DFT results

crystal & case & theory & remark & segregation energy relative to a substitutional site in bulk Al3Sc (negative = favorable segregation) [eV] \\
\hline
Ni substituting for Al at the Σ5 (210)[001] symmetric tilt grain boundary in L12 Al3Sc & substituting for Al 1.3 Å from the boundary plane, one solute atom per 1.12 nm² & r²SCAN & not checked against measurements & -0.66 \\